When AlTiN2 (space group P4/nmm) is calculated with r2SCAN+rVV10, from the optical spectrum, the plasma frequency ω_p of the free electrons is 4.76 eV.
We ran r2SCAN, from the optical spectrum on La₃SrKTe₁₀ (space group #107) and found that its plasma frequency ω_p of the free electrons is 4.90 eV.